DFT (LDA) run on bismuth trisulfide (Bi2S3), 2D sheet, two monolayers stacked with a 180° twist, sulfur above sulfur finished: ionization potential = 6.44 eV
PBE+D3(BJ) run on PtSSe, 2D sheet, bilayer, one layer rotated by 180°, Se directly above S (remark: doubtful) finished: ionization potential = 6.26 eV
DFT (LDA) run on stannic sulfide (SnS2), 2D sheet, bilayer, parallel stacking, S over S finished: ionization potential = 6.86 eV
r²SCAN+D3(BJ) run on Bi2Se2Te, 2D sheet, two monolayers stacked with a 180° twist, selenium above selenium finished: ionization potential = 5.98 eV
PBE+D3(BJ) run on cadmium dichloride (CdCl2), 2D sheet, two monolayers stacked with a 180° twist, chlorine above chlorine finished: ionization potential = 7.95 eV
r²SCAN+rVV10 run on BP, sheet, two layers, turned 180°, B over a hollow finished: ionization potential = 4.90 eV
DFT (r2SCAN) run on lead dibromide (PbBr2), 2D sheet, bilayer, one layer rotated by 180°, Br directly above Pb finished: ionization potential = 7.26 eV
DFT-PBE run on molybdenum(IV) telluride (MoTe2), 2D sheet finished: ionization potential = 4.81 eV
PBE+D3(BJ) run on MoSeTe, sheet, two layers, turned 180°, Se over Te (remark: doubtful) finished: ionization potential = 4.16 eV
DFT (LDA) run on GaSe, sheet finished: ionization potential = 6.06 eV
PBEsol+D3(BJ) run on LaLuGeI2, 2D sheet (remark: doubtful) finished: ionization potential = 4.59 eV
PBE+D3(BJ) run on WS2, sheet finished: ionization potential = 5.69 eV